{"formula": "SrPdIn2", "sg": "Cmcm", "case": "(112) surface", "xc": "r2SCAN", "E_vac − E_F [eV]": 3.55}
{"formula": "tetragonal tungsten technetium silicide (W₈TcSi)", "sg": "No. 129", "xc": "r2SCAN", "E_form [eV atom⁻¹]": -0.08}
{"formula": "monoclinic VS (vanadium monosulfide)", "sg": "No. 13", "xc": "r²SCAN+rVV10", "rigidity modulus [GPa]": 65, "modulus of elasticity [GPa]": 160}
{"formula": "orthorhombic Np₂P₂H", "sg": "No. 72", "xc": "r2SCAN", "mass density [g/cm3]": 9.50, "signed distance to the hull of all other phases (positive above) [meV atom⁻¹]": -28, "cohesion energy [eV atom⁻¹]": 4.79, "density of states at the Fermi level [per eV per atom]": 0.34}